First-principles data

| crystal | system | theory | remark | electron affinity χ [eV] |
|---|---|---|---|---|
| Pt$_4$SeS$_7$ | 2D sheet, +0.5% equibiaxial in-plane strain | DFT (r2SCAN) | doubtful | 4.7 |